DFT results

At the PBE level, tetragonal Ga4 Hf1 [P4/nmm, tetragonal] shows a total magnetic moment per atom of 0.0 Bohr magnetons per atom.
At the PBE level, CsAg [Fm-3m] shows a density of 3.44 g/cm3, an energy above the lowest-energy combination of other phases of 90 meV/atom and an E_coh per atom of 1.53 eV atom⁻¹.
At the r2SCAN level, tetragonal Br2 Fe2 O5 Sr3 [I4/mmm, tetragonal] shows an E_form of -2.4 eV atom⁻¹.
At the r2SCAN+D4 level, 1T'''-MoS2 [P31m] shows a total magnetic moment per atom of 0.0 Bohr magnetons per atom.
According to r2SCAN+U, paraelectric hexagonal MnScO3 (remark: the magnetic order is undecided) has a total magnetic moment per atom of 0.0 Bohr magnetons per atom.
At the r2SCAN level, tetragonal Gd1 Ge2 Ir2 [P4/nmm, tetragonal] shows a total magnetic moment per atom of 0.0 Bohr magnetons per atom.
At the r2SCAN level, tetragonal Al1 H4 Th2 [I4/mcm, tetragonal] shows a volume per atom of 14 Å3/atom.
At the r2SCAN+rVV10 level, hexagonal Cs2 K1 P1 [P63/mmc, hexagonal] shows a lowest optical phonon frequency at Γ of 38 cm⁻¹ and a top of the phonon spectrum at Γ with the LO–TO correction applied of 194 cm⁻¹.